Task: estimate the GGA-PBEsol result for the Sc3Cu(100) surface in Pnma (9.2 Å thick film).
Answer: surface energy 1.42 J/m2

Task: estimate the GGA-PBEsol result for the BaV2F6(11-20) surface in P-31m (5.5 Å thick film) (remark: not the ground state).
Answer: maximum spin magnetic moment on a single atom 2.167 μB

Q: What does HSE give for Ga_P^0 (site 3 of 3) in Ga2Al2NP3 in P1 (periodic cell with 32 atoms)?
A: The calculated maximum bandgap in the neighbourhood of the Fermi energy is 0.336 eV and the calculated E_LUMO − E_HOMO is 0.336 eV.

Task: estimate the HSE result for the GaAl4As4Sb(100) surface in I-4m2 (6.1 Å thick film).
Answer: ionization potential 5.30 eV

Task: estimate the HISS result for As_Ge (6-fold site) in TiV3C2Ge2 in P3m1 (sublattice concentration 1/8).
Answer: average DOS within approximately ±0.4 eV of the Fermi level 0.315 states/eV per atom

Q: What does GGA-PBEsol give for a (100)-oriented film of molybdenum monoboride (roughly 8 angstroms thick)?
A: The work function Φ is 4.44 eV.

Q: What does r2SCAN+D3(BJ)-ATM give for the Pd7AlGe2(100) surface in I4/mmm (4.0 Å thick film)?
A: The surface energy is 1.61 J/m2.

Q: What does GGA-PBEsol give for LaTa2Fe3 in P4/mmm?
A: The min. optical phonon freq. at Γ (imag. as negative) is 54.29 cm-1.

Q: What does GGA-PBEsol give for Zr_Ca in CaYAu2Ga4 in Amm2 (sublattice concentration 1/4)?
A: The substitution energy is 0.62 eV.

Q: What does TM give for a two-dimensional crystal of PtSe4 in P2_1/c (1-layer-thick film)?
A: The work function Φ is 4.91 eV.

Q: What does r²SCAN give for Sb_In^0 (next to 3 As and 1 Sb) in In3Al3As4Sb2 in Cm (periodic cell with 36 atoms)?
A: The avg. 1NN radial relaxation around the defect (+ outward, − inward) is 0.118 Å and the largest host-atom relaxation distance is 0.186 Å.

Task: estimate the r²SCAN result for Hf_Ca in Ca2MgCu3Sn4 in C222 (sublattice concentration 1/6).
Answer: substitution energy 2.02 eV

Q: What does AM05 give for Hf_Au in TiAu4 in I4/m (x_Hf = 25%)?
A: The average DOS within approximately ±0.4 eV of the Fermi level is 0.768 states/eV per atom.

Q: What does r2SCAN-L give for Ca_Co^0 in Ca2CoTeO6 in P2_1/c (40-atom cell, chemical potentials of the pure elements) (remark: doubtful: it includes the strain energy of another functional's geometry)?
A: The E_form is -4.39 eV.

Task: estimate the PBEsol+SOC result for Ca_Mo in barium molybdate(VI) in C2/c (sublattice concentration 1/4).
Answer: M_tot per cell 3.998 μB, maximum spin magnetic moment on a single atom 0.719 μB and maximum on-site orbital magnetic moment (absolute value) 0.004 μB

Task: estimate the HSE result for Mo_Ti (site 1 of 2) in HfTi2VN4 in P4mm (sublattice concentration 1/8) (remark: doubtful: it includes the strain energy of another functional's geometry).
Answer: substitution energy 3.16 eV